First-principles data

Calculations on Ni on La's site in hexagonal La2O3 (P-3m1) (charge +1, spin 2, about Cs symmetry, nucleus: Ni with 4 O at 1.86 to 1.93 Å, part of the defect and with the most spin) with DFT-HSE06 (remark: transition-metal guests' couplings missed their lab check; a lower, rearranged state exists; much of the isotropic part may be the PAW potential's error; the orbital term is left out, and may be large) yield a principal ⁶¹Ni hyperfine value (smallest in size) of 29.9 MHz, a principal ⁶¹Ni hyperfine value (middle in size) of 30.3 MHz, a principal ⁶¹Ni hyperfine value (largest in size) of 74.6 MHz and a core-polarization part of the isotropic ⁶¹Ni hyperfine coupling of 49.1 MHz.